DFT results

Pd2AuAg (C2/m)
functional: vdW-DF-cx
min. optical phonon freq. at Γ (imag. as negative): 83.64 1/cm

cubic K2SiF6 (Fm-3m)
functional: DFT (PBEsol)
min. optical phonon freq. at Γ (imag. as negative): 44.13 1/cm
relative permittivity ε_r (electronic contribution, averaged over directions): 1.918
static refractive index n(0) averaged over directions: 1.385
n_e − n_o: 0.000
expt.: refractive index = 1.34 (hieratite, at 589 nm)

HfGeO4 (Cmmm)
functional: MACE-MPA-0 (machine-learned potential)
min. optical phonon freq. at Γ (imag. as negative): 134.4 1/cm

Y2CoTiO6 (Fm-3m)
functional: PET-OMat-S (machine-learned potential)
min. optical phonon freq. at Γ (imag. as negative): -316.6 1/cm

WReO6, two-dimensional structure
functional: DFT (PBEsol)
min. optical phonon freq. at Γ (imag. as negative): 56.85 1/cm

MgBeO2 (P3m1), +1% uniaxial strain along [1-100]
functional: DFT (PBEsol)
min. optical phonon freq. at Γ (imag. as negative): 215.9 1/cm
relative permittivity ε_r (electronic contribution, averaged over directions): 3.127
static refractive index n(0) averaged over directions: 1.768

TaAsBr, two-dimensional structure
functional: MACE-MPA-0 (machine-learned potential)
min. optical phonon freq. at Γ (imag. as negative): 107.0 1/cm

ordered Ba0.5Sr0.5F2 (P4/mmm)
functional: PET-MAD-S 1.6 (machine-learned potential)
min. optical phonon freq. at Γ (imag. as negative): 111.0 1/cm

Pr2VCrO6 (P4/mmm)
functional: SevenNet-0 (machine-learned potential)
min. optical phonon freq. at Γ (imag. as negative): -103.2 1/cm

NiRu (P4/mmm), on the lattice of NiFe
functional: SevenNet-l3i5 (machine-learned potential)
min. optical phonon freq. at Γ (imag. as negative): 198.1 1/cm

PtCu5 (Pmmm)
functional: PET-OMat-S (machine-learned potential)
min. optical phonon freq. at Γ (imag. as negative): 67.37 1/cm

CoTiAl (F-43m)
functional: SevenNet-l3i5 (machine-learned potential)
min. optical phonon freq. at Γ (imag. as negative): 114.4 1/cm

Al2TeSe (R3m)
functional: PBE+D3(BJ)
min. optical phonon freq. at Γ (imag. as negative): 54.30 1/cm

Sn (P6_3/mmc)
functional: GFN1-xTB (tight binding)
min. optical phonon freq. at Γ (imag. as negative): 24.29 1/cm

wurtzite GaN (P63mc), -2.4% uniaxial strain along [1-100]
functional: DFT (PBEsol)
min. optical phonon freq. at Γ (imag. as negative): 133.7 1/cm

Ca2ZrRuO6 (Fm-3m)
functional: SevenNet-0 (machine-learned potential)
min. optical phonon freq. at Γ (imag. as negative): -230.8 1/cm